DFT results

AlSb:Ge (F-43m, [Ge] = 1.1×10²¹ cm⁻³, 6.25% of the Al sublattice), periodic dopants (q = 0), undoped r2SCAN+rVV10 cell by r2SCAN (remark: not checked against measurements) -> mean linear lattice strain if the cell were freed 0.145 %, linear lattice strain per dopant density 1.35 Å³, calculated change in the band gap from the dopants' lattice strain alone 0.006 eV
wurtzite CdSe (P6₃mc) in which I replaces 6.25% of the Se atoms, a dopant density of 1.1×10²¹ cm⁻³, periodic dopants (q = 0), undoped r2SCAN+rVV10 cell by r2SCAN (remark: not checked against measurements) -> mean linear lattice strain if the cell were freed 0.935 %, lattice strain along c if the cell were freed 1.180 %, lattice strain perpendicular to c if the cell were freed 0.812 %, linear lattice strain per dopant density 8.50 Å³, calculated change in the band gap from the dopants' lattice strain alone -0.074 eV
substitutionally Br-doped HfS$_2$ (P-3m1, 2.08% of S sites, 6.2×10²⁰ cm⁻³), bulk layered solid, periodic dopant array in the neutral charge state, lattice constrained to that of the undoped solid (r2SCAN+rVV10) by r²SCAN+rVV10 (remark: not checked against measurements) -> mean linear lattice strain if the cell were freed 0.100 %, lattice strain along c if the cell were freed 0.392 %, lattice strain perpendicular to c if the cell were freed -0.046 %, linear lattice strain per dopant density 1.61 Å³, calculated change in the band gap from the dopants' lattice strain alone 0.015 eV
2H-WSe2 (P63/mmc) with O on 2.08% of the Se sites (6.7×10²⁰ cm⁻³), bulk layered crystal, periodic array of neutral dopants, at the undoped r2SCAN+rVV10 lattice by r²SCAN+rVV10 (remark: not checked against measurements) -> mean linear lattice strain if the cell were freed -0.189 %, lattice strain along c if the cell were freed 0.180 %, lattice strain perpendicular to c if the cell were freed -0.373 %, linear lattice strain per dopant density -2.81 Å³, calculated change in the band gap from the dopants' lattice strain alone 0.012 eV
2H-MoS$_2$ (P63/mmc) substitutionally doped with chlorine to 5.8×10²⁰ cm⁻³ (1.56% of the sulfur sites), bulk layered crystal, periodic array of neutral dopants, at the undoped r2SCAN+rVV10 lattice, site symmetry m by r²SCAN+rVV10 (remark: not checked against measurements; another form is close in energy, and other methods may prefer it) -> mean linear lattice strain if the cell were freed 0.059 %, lattice strain along c if the cell were freed 0.068 %, lattice strain perpendicular to c if the cell were freed 0.055 %, linear lattice strain per dopant density 1.03 Å³, calculated change in the band gap from the dopants' lattice strain alone 0.003 eV
2H-phase MoSe$_2$ (P63/mmc) with 6.25% substitution of Te for Se (dopant density 2.0×10²¹ cm⁻³), bulk layered solid, periodic dopant array in the neutral charge state, lattice constrained to that of the undoped solid (r2SCAN+rVV10) by r²SCAN+rVV10 (remark: not checked against measurements) -> mean linear lattice strain if the cell were freed 0.577 %, lattice strain along c if the cell were freed 0.949 %, lattice strain perpendicular to c if the cell were freed 0.391 %, linear lattice strain per dopant density 2.86 Å³, calculated change in the band gap from the dopants' lattice strain alone 0.041 eV
c-BN:Si (F-43m) with Si_B on 6.25% of B sites, 5.3×10²¹ cm⁻³, neutral dopants on a regular lattice, r2SCAN cell of the dopant-free crystal by r2SCAN (remark: not checked against measurements) -> mean linear lattice strain if the cell were freed 1.296 %, linear lattice strain per dopant density 2.44 Å³, calculated change in the band gap from the dopants' lattice strain alone -0.051 eV
2H-phase WSe$_2$ (P63/mmc) with 6.25% substitution of Te for Se (dopant density 2.0×10²¹ cm⁻³), bulk layered solid, periodic dopant array in the neutral charge state, lattice constrained to that of the undoped solid (r2SCAN+rVV10) by r²SCAN+rVV10 (remark: not checked against measurements) -> mean linear lattice strain if the cell were freed 0.589 %, lattice strain along c if the cell were freed 0.982 %, lattice strain perpendicular to c if the cell were freed 0.392 %, linear lattice strain per dopant density 2.92 Å³, calculated change in the band gap from the dopants' lattice strain alone 0.043 eV
2H-phase MoSe$_2$ (P63/mmc) with 6.25% substitution of Sb for Se (dopant density 2.0×10²¹ cm⁻³), bulk layered solid, periodic dopant array in the neutral charge state, lattice constrained to that of the undoped solid (r2SCAN+rVV10) by r²SCAN+rVV10 (remark: not checked against measurements; rough, as the carriers share unlike valleys) -> mean linear lattice strain if the cell were freed 0.314 %, lattice strain along c if the cell were freed 0.336 %, lattice strain perpendicular to c if the cell were freed 0.302 %, linear lattice strain per dopant density 1.55 Å³, calculated change in the band gap from the dopants' lattice strain alone 0.012 eV
HfS2 (P-3m1) with V on 2.08% of the Hf sites (3.1×10²⁰ cm⁻³), bulk layered crystal, periodic array of neutral dopants, at the undoped r2SCAN+rVV10 lattice by r²SCAN+rVV10 (remark: not checked against measurements) -> mean linear lattice strain if the cell were freed -0.128 %, lattice strain along c if the cell were freed -0.077 %, lattice strain perpendicular to c if the cell were freed -0.153 %, linear lattice strain per dopant density -4.12 Å³, calculated change in the band gap from the dopants' lattice strain alone -0.014 eV
InSb (F-43m) with C replacing 3.12% of the Sb atoms (4.5×10²⁰ cm⁻³), periodic dopants (q = 0), undoped r2SCAN+rVV10 cell by r2SCAN (remark: not checked against measurements) -> mean linear lattice strain if the cell were freed -0.750 %, linear lattice strain per dopant density -16.64 Å³, calculated change in the band gap from the dopants' lattice strain alone 0.137 eV